{"formula": "Fe₄Hf₃Ta", "sg": "P4/mmm", "case": "neutral hafnium monovacancy (site 2 of 2), supercell size: 32 atoms", "xc": "TM", "remark": "doubtful", "DOS within ~0.4 eV of EF [states/eV per atom]": 0.566, "largest local spin magnetic moment μ_spin [μB]": 0.741}
{"formula": "BaNb₄O₆", "sg": "P4/mmm", "case": "lead incorporated on the niobium sublattice (5-fold site), 6.25% Pb-doped", "xc": "r²SCAN-L", "DOS within ~0.4 eV of EF [states/eV per atom]": 0.239}
{"formula": "Ge₂Sc₇Te₂", "sg": "Imm2", "case": "neutral germanium interstitial, supercell size: 33 atoms", "xc": "LDA", "DOS within ~0.4 eV of EF [states/eV per atom]": 0.979}
{"formula": "AuGa₂RhSr", "sg": "Cmme", "case": "cobalt incorporated on the rhodium sublattice, substituted fraction x = 1/6", "xc": "HSE06", "DOS within ~0.4 eV of EF [states/eV per atom]": 0.326}
{"formula": "S₄Se₄Sn₃W", "sg": "R3m", "xc": "r2SCAN", "DOS within ~0.4 eV of EF [states/eV per atom]": 0.396}
{"formula": "CoSn₂", "sg": "I4/mcm", "xc": "vdW-DF3-opt1", "DOS within ~0.4 eV of EF [states/eV per atom]": 0.558}
{"formula": "AlB2-type B₂Mg", "case": "lutetium incorporated on the magnesium sublattice, substituted fraction x = 1/24", "xc": "r²SCAN+D4", "DOS within ~0.4 eV of EF [states/eV per atom]": 0.206}
{"formula": "LaO₄Pd₂", "sg": "I4₁/a", "xc": "MS-B86bl", "DOS within ~0.4 eV of EF [states/eV per atom]": 0.508}
{"formula": "As₂NRu₂Sr₂", "sg": "C2/m", "xc": "r²SCAN+SOC", "DOS within ~0.4 eV of EF [states/eV per atom]": 0.475}
{"formula": "Cu₂NbSi₄Zr", "sg": "P4mm", "case": "tantalum incorporated on the zirconium sublattice, substituted fraction x = 1/4", "xc": "r²SCAN+SOC", "DOS within ~0.4 eV of EF [states/eV per atom]": 0.197}
{"formula": "NbMo2Si6", "sg": "C222", "case": "neutral Si vacancy (next to 4 Mo, 1 Nb and 5 Si), 36-atom cell", "xc": "r2SCAN", "DOS within ~0.4 eV of EF [states/eV per atom]": 0.350}
{"formula": "CrRh₃", "sg": "Pm-3m", "case": "ruthenium incorporated on the rhodium sublattice, substituted fraction x = 1/24", "xc": "PBEsol", "DOS within ~0.4 eV of EF [states/eV per atom]": 0.998, "spin polarization around the Fermi energy [%]": 31.82, "largest local spin magnetic moment μ_spin [μB]": 1.730}
{"formula": "Co₃Ge₄Pt", "sg": "Pm", "xc": "PBEsol", "DOS within ~0.4 eV of EF [states/eV per atom]": 0.615}
{"formula": "CGa₂Mn₂Y", "sg": "P4/mmm", "xc": "r2SCAN", "DOS within ~0.4 eV of EF [states/eV per atom]": 0.387, "spin polarization around the Fermi energy [%]": 25.82, "largest local spin magnetic moment μ_spin [μB]": 2.846}
{"formula": "Ge₂Ni₉Pb", "sg": "P-3m1", "xc": "HSE06", "remark": "doubtful: the average over energy may be far from the value at the Fermi level itself, and can even change the other way", "DOS within ~0.4 eV of EF [states/eV per atom]": 0.494}
{"formula": "Ge₃S₂Se₆Zr", "sg": "P1", "xc": "rev-vdW-DF2", "DOS within ~0.4 eV of EF [states/eV per atom]": 0.379}
{"formula": "Ge₂Pt", "sg": "Pnnm", "case": "(110) surface, film 12.7 angstroms in thickness", "xc": "r²SCAN+SOC", "DOS within ~0.4 eV of EF [states/eV per atom]": 0.322}
{"formula": "MnSi₂VY", "sg": "I-4m2", "xc": "r²SCAN+rVV10", "remark": "doubtful", "DOS within ~0.4 eV of EF [states/eV per atom]": 0.479, "spin polarization around the Fermi energy [%]": -17.36, "largest local spin magnetic moment μ_spin [μB]": 3.135}
{"formula": "AlCu₂Ti", "sg": "P2/m", "case": "neutral titanium monovacancy, supercell size: 36 atoms", "xc": "HSE06", "DOS within ~0.4 eV of EF [states/eV per atom]": 0.514}
{"formula": "Ge₂Ta", "sg": "P3₂12", "xc": "AM05", "DOS within ~0.4 eV of EF [states/eV per atom]": 0.323}
{"formula": "Mn₂PdPtTe₈", "sg": "C2/m", "xc": "PBEsol", "DOS within ~0.4 eV of EF [states/eV per atom]": 0.566, "spin polarization around the Fermi energy [%]": -27.25, "largest local spin magnetic moment μ_spin [μB]": 2.551, "ΔE_mix vs. P2/m MnPdTe₄ and P2/m MnPtTe₄ [meV atom⁻¹]": 0.772}
{"formula": "Li₂SiZn", "sg": "P-3m1", "xc": "BEEF-vdW", "DOS within ~0.4 eV of EF [states/eV per atom]": 0.078}
{"formula": "C₂CaCoFe", "sg": "I-4m2", "case": "zirconium incorporated on the calcium sublattice, substituted fraction x = 1/5", "xc": "WC", "DOS within ~0.4 eV of EF [states/eV per atom]": 0.434}
{"formula": "PPdSc", "sg": "P31m", "case": "silver incorporated on the palladium sublattice, substituted fraction x = 1/9", "xc": "PBEsol", "remark": "doubtful: the average over energy may be far from the value at the Fermi level itself, and can even change the other way", "DOS within ~0.4 eV of EF [states/eV per atom]": 0.225}